When TcW₇Mg₂₃AgO₄₈ (P1) is calculated with r2SCANh, the magnetic moment per atom is 0.00 μB per atom.

We ran r2SCAN+U on Sc₂MnO₄ (Fd3̄m) and found that its highest magnetic moment on any atom is 4.12 Bohr magnetons, its magnetisation μ0M is 0.00 T and its energetic preference for ferromagnetism over the lowest-lying alternative ordering is -6 meV per magnetic atom.